{"compound": "UTa5Ga4", "space_group": "P4/m", "method": "r²SCAN", "magnetization M [μB per atom]": 0.0}
{"compound": "rhombohedral TlAu₃Rb₂As₂", "space_group": "R3̄m", "method": "r²SCAN+rVV10", "magnetization M [μB per atom]": 0.0}